Computed values

- Sn on Zn's site with added H near the interface of amorphous Al2O3 on amorphous InGaZn4O7, 0.3 Å into the amorphous InGaZn4O7 from interface 1: HSE06 hybrid DFT (remark: one site in one model; its depth differs with its charge; not checked against measurements) binding energy of H relative to interstitial H at 6.9 Å into the amorphous InGaZn₄O₇, positive for bound, E_F at the a-InGaZn₄O₇ VBM -0.57 eV, binding energy (positive if bound) relative to interstitial H 6.9 Å into the amorphous InGaZn₄O₇, Fermi level at mid-gap of amorphous InGaZn₄O₇ -0.57 eV